We ran r2SCAN+rVV10 on Ba2 Cd2 O2 S1 Te1 in P3m1, trigonal and found that its hole mass (in the ab plane) is 0.50 m_e. We ran r2SCAN+rVV10 on At1 Au1 K2 in P21/m, monoclinic and found that its hole mass (at 15° from the normal to the bc plane) is 1.0 m_e, its hole mass (at 15° from c) is 2.1 m_e and its hole mass (along b) is 2.7 m_e. When Cl1 H2 La1 Se2 in P21/m, monoclinic is calculated with r²SCAN, the hole mass (along b) is 0.49 m_e, the hole mass (at 16° from the normal to the ab plane) is 1.1 m_e and the hole mass (at 16° from a) is 2.7 m_e. When potassium thallium bismuth chloride (KTl2BiCl6) in R3, rhombohedral is calculated with r2SCAN+rVV10, the hole mass (in the ab plane) is 3.3 m_e and the hole mass (along c) is 12 m_e. We ran r2SCAN+U on nickel tantalate in Pbcn, orthorhombic and found that its hole mass (along c) is 1.8 m_e, its hole mass (along b) is 10 m_e and its hole mass (along a) is 11 m_e. We ran r²SCAN on O6 Sr1 Te1 Ti1 in P312, trigonal and found that its hole mass (in the ab plane) is 9.6 m_e and its hole mass (along c) is 4.1 m_e. We ran r²SCAN on As1 F3 O4 Sn3 in R3, rhombohedral and found that its hole mass (in the ab plane) is 4.4 m_e and its hole mass (along c) is 3.8 m_e. We ran r²SCAN on barium lead fluoride (BaPbF4) in P4/mmm, tetragonal and found that its hole mass (in the ab plane) is 3.9 m_e and its hole mass (along c) is 2.4 m_e. We ran r2SCAN+rVV10 on Cl2 I1 In3 in I4/mmm, tetragonal and found that its hole mass (in the ab plane) is 0.17 m_e and its hole mass (along c) is 2.6 m_e. We ran r2SCAN+rVV10 on BaLaAuSeS2 in Cmcm and found that its hole mass (along a) is 0.51 m_e, its hole mass (along c) is 1.3 m_e and its hole mass (along b) is 3.8 m_e. When rhodium iridium chloride (RhIrCl6) in C2, monoclinic is calculated with r2SCAN+rVV10, the hole mass (at 13° from [10−1]) is 2.2 m_e, the hole mass (along b) is 3.1 m_e and the hole mass (at 14° from [101]) is 3.9 m_e. We ran r²SCAN on B2 Ca1 O6 Pt1 in R-3, rhombohedral and found that its hole mass (in the ab plane) is 2.6 m_e and its hole mass (along c) is 2.1 m_e.